Calculated properties

Formula & Case & Theory & Remark & Result \\
\hline
α-cristobalite SiO2 (101) with silanol number αOH = 4.9 nm⁻² (single silanols) & C atom (in C8H19MoN2S; bonded to N and 3 C; one of 2 alike) of the adsorbed product of the step O-Mo(NtBu)2(NMe2)* + H2S → O-Mo(NtBu)2(SH)* + HNMe2 (earlier: Mo(NtBu)2(NMe2)2 binds at O-H and loses NMe2 as HNMe2), 0.61 nm⁻² coverage & PBEsol ΔSCF on r²SCAN+rVV10 geometries & not checked against measurements; the product may have lower forms & core-level C 1s binding-energy shift (relative to C bonded to N and 3 C in gaseous Mo(NtBu)2(NMe2)2) 0.28 eV \\
OH-terminated amorphous Al2O3 (7.2 OH nm⁻²) & C atom (bonded to O and 2 C; one of 2 alike) of intact adsorbed acetylacetone (enol), 0.90 nm⁻² coverage & HSE06 ΔSCF on r²SCAN+rVV10 geometries & not checked against measurements; one small patch, and a learned potential made the glass; the surface is metastable, as it has a lower form; less sure, as electrons probably drifted into a level that the hole pulls down & C 1s binding energy shift referenced to the C bonded to O and 2 C in gas-phase Hacac, C-O bond length 1.25 Å, C-C bond lengths 1.43 to 1.50 Å 0.30 eV \\
hydroxylated monoclinic HfO2(001) surface (7.6 bridging OH/nm²) & C atom (bonded to O and 2 C, and to O of the surface) of intact adsorbed hexafluoroacetylacetone (enol), 0.95 nm⁻² coverage & HSE06 ΔSCF on r²SCAN+rVV10 geometries & not checked against measurements; at best metastable, as a reacted form is lower & ΔEB(C 1s) vs. C bonded to O and 2 C in Hhfac(g) (heavy-neighbor distances 1.23, 1.43 and 1.54 Å) -0.41 eV \\
Ru(0001)-(2×2) with 0.25 ML of O in hcp sites & C atom (bonded to H, 2 C and Hf; one of 10 alike) of intact adsorbed HfCp2Me2, 0.99 nm⁻² coverage & r²SCAN ΔSCF on r²SCAN+rVV10 geometries & not checked against measurements; at best metastable, as a reacted form is lower; the hole is probably overscreened in this small cell & core-level C 1s binding-energy shift (relative to C bonded to H, 2 C and Hf in gaseous HfCp2Me2, after adding the adsorbate-free surface's work function) 0.38 eV \\
hydroxylated monoclinic ZrO2(-111) surface (4.5 bridging OH/nm²) & C atom (in C6H16HfN2; bonded to 3 H and C; one of 2 alike) of the adsorbed product of the step O-H* + O-Hf(NEtMe)3* → (O)2Hf(NEtMe)2* + HNEtMe (earlier: Hf(NEtMe)4 binds at O-H and loses NEtMe as HNEtMe), 0.75 nm⁻² coverage & HSE06 ΔSCF on r²SCAN+rVV10 geometries & not checked against measurements; the product may have lower forms & C 1s binding energy shift relative to C bonded to 3 H and one C in gas-phase Hf(NEtMe)4 -0.59 eV \\
bare β-Si3N4(10-10) & C atom (in C2H6N; bonded to 3 H and N; one of 2 alike) of reacted Hf(NMe2)4 (split into C6H17HfN3 (on N and Si), H (on N) and C2H6N (on Si)), coverage 0.76 per nm² & r²SCAN ΔSCF on r²SCAN+rVV10 geometries & not checked against measurements; other products may be lower & core-level C 1s binding-energy shift relative to C bonded to 3 H and N in gaseous Hf(NMe2)4, a mean over 8 such atoms 0.64 eV; C 1s ΔEi, initial-state part, relative to C bonded to 3 H and N in gaseous Hf(NMe2)4, averaged over 8 such atoms 1.71 eV; screening (final-state) component of the C 1s XPS shift relative to the 8-atom average for C bonded to 3 H and N in free Hf[N(CH3)2]4 molecules -1.07 eV \\
Ir(111)-(2×2) with 0.25 ML of O in fcc sites & C atom (bonded to O and Co, and to Ir of the surface; one of 2 alike) of intact adsorbed dicobalt hexacarbonyl tert-butylacetylene, 0.98 nm⁻² coverage & RPBE ΔSCF on r²SCAN+rVV10 geometries & not checked against measurements; at best metastable, as a reacted form is lower & core-level C 1s binding-energy shift (relative to C bonded to O and Co in gaseous CCTBA, a mean over 6 such atoms, after adding the adsorbate-free surface's work function) -1.81 eV \\